Simulation summary

tetragonal (P42/nmc) HfO2 with Sr on 6.25% of the cation sites and compensating vacancies on 3.12% of the O sites, with the dopants filling adjacent cation planes in turn, normal to the polar phase's b axis, stress-free, Hf30Sr2O62 cell by r²SCAN+rVV10 (remark: this method missed its lab check; the tetragonal cell is distorted, and is tetragonal only on average) → energy relative to the polar Pca21 phase -13.1 meV per formula unit
gaseous AsI2, name: arsenic diiodide by ωB97M-V//ωB97X-D3(BJ) → As 4p share of the orbital emptied by vertical ionization 67 %, I 5p share of the orbital emptied by vertical ionization 32 %, root-mean-square radius of the orbital emptied by vertical ionization 2.0 Å
fcc Cu(111) / 1 atomic plane of bcc Mo(110) / fcc Cu(111) junction, bottom-to-top order, 10:8:10 commensurate interface supercell (surface cells per layer), max. strain 1.1%, layer-to-layer twist of close-packed rows 6°, then 6°, top and bottom electrodes aligned by PBEsol (remark: the same calculation in r2SCAN missed its lab check; an idealized interface) → work of adhesion (between the Mo and the upper Cu) 4.08 J/m²
monoclinic HfO$_2$, space group P21/c, with Sn substituted on 18.8% of the cation sublattice, zero stress, one Hf$_{26}$Sn$_6$O$_{64}$ special quasirandom structure (SQS) by r²SCAN+rVV10 → effective coordination number of Sn 6.3, mean bond length of Sn 2.097 Å, effective coordination number of Hf 6.6, mean bond length of Hf 2.123 Å, effective coordination number of O 3.4, mean bond length of O 2.121 Å
GaN(10-10), with one OH on each top Ga and one H on each top N, band of the N-H stretch of weakly hydrogen-bonded NH bonded to three Ga (6 modes per cell), 1.0 nm² cell by r²SCAN+rVV10 → harmonic wavenumber (intensity-weighted mean) 3347 cm-1, harmonic wavenumber with D in place of H 2445 cm-1
copper (Cu) (space group Fm$\bar{3}$m, #225), interstitial Cl (Cl$_{\mathrm{i}}$) by r²SCAN + defect scattering theory → residual resistivity in the dilute limit 8.23 μΩ cm per at.%
Si$_3$H$_8$_ads → SiH$_3$SiH$_2$_ads + SiH$_3$_ads step on the Ru/Si-terminated surface of CsCl-type RuSi(110) by r²SCAN+rVV10//rev-vdW-DF2 (remark: the same calculation in rev-vdW-DF2 missed its lab check; the barrier may be too low, as DFT didn't follow the whole path; it probably has a faster way to split) → energy of the transition state relative to the gas-phase reactant -2.87 eV
initially bare wurtzite ZnO(10-10), after replacing 4.5 O per nm² by S, reaction O(surface) + H2S(g) → S(surface) + H2O(g), 1.34 nm² cell by HSE06//r²SCAN+rVV10 (remark: not checked against measurements) → mean reaction energy (from zero up to this coverage) -1.07 eV, mean reaction energy (from 3.0 per nm² up to this coverage) -0.76 eV
monolayer MoS$_2$, one impact of a neutral 25 eV H atom, incident along the normal, on a line that passes 1.44 Å from S at the top and 1.89 Å from S at the top, slab at 0 K by RPBE molecular dynamics (remark: not checked against measurements; one trajectory, not a mean) → number of the slab's bonds left broken 0.00
fcc Rh Σ7(321)[$\bar{1}$11] symmetric tilt GB with H solute, interstitial occupancy, solute areal density of 3.7×10¹⁴ cm⁻² by r2SCAN → shortest H-Rh distance 1.79 Å, Bader charge of the H solute -0.10 e, expansion normal to the boundary, relative to the clean one 0.08 Å
gas-phase dissociative ionization e⁻ + SnCp → Sn + Cp⁺ + 2 e⁻ by B2GP-PLYP-D3(BJ)//ωB97X-D3(BJ) (remark: not checked against measurements; an atom's spin-orbit lowering may be too small) → thermochemical threshold energy at 0 K 10.71 eV
adsorbate-free W(110), surface W atom (bonded to 10 W, and to S of the adsorbate; 0.1 Å above the adsorbate-free surface's top heavy atom; one of 2 alike) beside intact adsorbed HexSH, 0.88 nm⁻² coverage by RPBE ΔSCF on r²SCAN+rVV10 geometries (remark: its lab check passed, but had no case like this; at best metastable, as a reacted form is lower) → core-level W 4f7/2 binding energy (from the Fermi level, calibrated to one measured line) 31.20 eV, core-level W 4f7/2 binding-energy shift (relative to the substrate's own line) -0.19 eV
OSG (SiCOH) with one methyl group per three Si atoms (modeled as Si$_{30}$C$_{10}$O$_{55}$H$_{30}$), reaction Si-CH3 + H2O → Si-OH + CH4 of one molecule with one Si-CH3 bond, at one 1.83 Å bond picked as typical, with the attacked Si bonded to O at 1.61, O at 1.63, O at 1.65 and C at 1.83 Å, and the leaving C to 3 H and 1 Si at angles of 110°, 111° and 112° to the bond by r²SCAN+rVV10 (remark: this method missed its lab check on reaction energies; the glass is a bond-switching model) → reaction energy (from the free gas and the empty glass, with the by-product removed to the gas, negative if favourable) -1.11 eV
S substituting for Al at the Σ7 (321)[-111] symmetric tilt grain boundary in CsCl-type NiAl, substituting on the most open Al site, one solute atom per 0.92 nm² by r2SCAN (remark: not checked against measurements) → segregation energy from a substitutional site in bulk NiAl (negative if bound) -0.93 eV
the Σ61 (11 1 0)[001] symmetric tilt grain boundary in bcc Ta by RPBE (remark: the same calculation in r2SCAN missed its lab check) → grain boundary energy 0.867 J/m²
fully strained (unrelaxed in-plane) epitaxial Ru layer on V(110), 3 atomic layers thick by r²SCAN+rVV10 (remark: the slab's magnetism may be an artefact) → work function 5.11 eV, shortest distance from the first layer to substrate V 2.53 Å, Bader charge per atom of the first layer -0.42 e, magnitude of the top layer's Hirshfeld spin moment per atom 0.00 μB, top layer's d-band centre relative to the Fermi level -1.72 eV